Compound	Symmetry	Case	Functional	Remark	Result
AgBSe₂	-	neutral selenium vacancy (V_{Se}) (4-fold site) in a sheet, 32-atom host supercell	HSE06	doubtful	electron affinity 4.07 eV
Sc₂Ge₂Te₅	R3m	neutral germanium vacancy (V_{Ge}) (site 2 of 2), 36-atom supercell, elemental reference states	LDA	doubtful: it includes the strain energy of another functional's geometry	defect formation enthalpy ΔHf 0.65 eV
PbCd₄Te₅	Imm2	-	r2SCAN	-	E_form -0.49 eV atom⁻¹
Hf₂ZrTiO₈	Pm	neutral zirconium-on-hafnium antisite (Zr_{Hf}) (site 2 of 2), 24-atom host supercell	HSEsol	-	calculated widest gap in the density of states around EF 3.799 eV; calculated highest occupied to lowest unoccupied eigenvalue gap 3.799 eV